Simulation summary

compound; symmetry; system; method; result; experiment
MgNb₂O₄; Pbcn; -; DFT-PBEsol; "density 5.89 g cm⁻³; E_compound − E_competing phases -44 meV/atom"; -
Sr₃Cu₂Sc₂O₅Te₂; I4/mmm; -; DFT-HSE06; computed band gap 2.8 eV; -
Cu6As; P63/m; -; DFT-r2SCAN; "density 8.88 g cm⁻³; E_compound − E_competing phases 46 meV/atom; cohesive energy Ec 3.70 eV per atom; DOS(EF) 0.30 per eV per atom"; Cu6As (algodonite, P63/mmc): density 8.38 g/cm³ (specific gravity)
Sc₈Ti₁₃C₁₉; P3̄; -; DFT-r2SCAN; formation energy per atom -0.7 eV per atom; -
MgBe2(PO4)2; P-3c1; -; DFT-r2SCAN; average volume per atom 10 Å³/atom; -
TlBa₄Ti₂Ta₃O₁₆; P4/mmm; -; DFT-HSE06; computed band gap 2.8 eV; -
La₂PdGe; P2₁/m; -; DFT-r2SCAN; computed band gap 0.0 eV; -
stannite-type Cu₂CdGeTe₄; -; -; HSEsol; magnetic moment 0.0 μB per atom; -
CuBe2GaTe4; Pc; -; HSE06+D3; magnetic moment 0.0 μB per atom; -
Sc₃HfHgB₇; P3̄1m; -; DFT-r2SCAN; "density 7.14 g cm⁻³; E_compound − E_competing phases 19 meV/atom; cohesive energy Ec 6.05 eV per atom; DOS(EF) 0.31 per eV per atom"; -
KCu₆O₈; Pmmm; -; DFT-r2SCAN; K0 67 GPa; -
Y₃Si₂; R3̄; compare: mixture; RPBE; "GGA-RPBE atomic volume 25.58 Å³/atom; formation energy computed using the RPBE functional -0.684 eV per atom"; -